Computed values

Compound	Space group	Case	Theory	Semilocal IP [eV]	CBM depth below vacuum (semi-local functional) [eV]
trigonal Li6O2Te	P-31m, no. 162	(10-11) face	r²SCAN	4.61	1.33
monoclinic InNHCl	Pm, no. 6	(001) face	r2SCAN+rVV10	7.60	7.08
trigonal CsGa(SeO4)2	P-3, no. 147	(0001) face	r2SCAN+rVV10	5.96	1.93
Sr2SF2	P-3m1	(01-11) surface	r2SCAN+rVV10	5.01	1.21